DFT results

[rev-vdW-DF2] amorphous SiO2 with 4.1 OH per nm², band of the C-C stretch of CH bonded to two C and Ru (the higher in wavenumber of 2 such; 2 modes per cell) at the reacting site before the step O-H* + O-Ru(C5H5)* → (O)2Ru* + CpH (earlier: RuCp2 binds at O-H and loses Cp as CpH), 1.5 nm² cell (remark: such values missed their lab check in r2SCAN+rVV10; one small patch, and a learned potential made the glass): mean harmonic wavenumber weighted by IR intensity = 1340 cm⁻¹